DFT results

Within PBEsol, Ga2Al2Mn3YO12 in No. 12 (remark: not the ground state) is found to have a volume of 9.5 Å³/atom. Within PBEsol, Sc2InN3 in I4/mmm is found to have a volume of 11.6 Å³/atom. Within PET-OMat-S (machine-learned potential), Ga4Fe4Y3 in No. 217 is found to have a volume of 18.1 Å³/atom. AlAu in No. 62 was studied in PBEsol, where its volume equals 17.1 Å³/atom. Within MACE-MPA-0 (machine-learned potential), Sn2PdMg2 in No. 141 is found to have a volume of 22.0 Å³/atom. Within r2SCAN, Ir2LaO6 in No. 162 is found to have a volume of 13.7 Å³/atom. AgBC4P4 in No. 215 was studied in PET-MAD-S 1.6 (machine-learned potential), where its volume equals 28.2 Å³/atom. Within r2SCAN, Co2TmB2C in No. 139 (remark: doubtful) is found to have a volume of 10.5 Å³/atom. Within PBEsol, Pd6Fe2V in No. 69 (remark: doubtful) is found to have a volume of 13.7 Å³/atom. Within AM05+U, Ti4Pb2O9ClF in No. 8 is found to have a volume of 13.9 Å³/atom. YCaPS in No. 160 was studied in PBEsol, where its volume equals 22.5 Å³/atom. Within HSE06, In8Au2Ir2Ca3Sr in No. 8 is found to have a volume of 23.7 Å³/atom.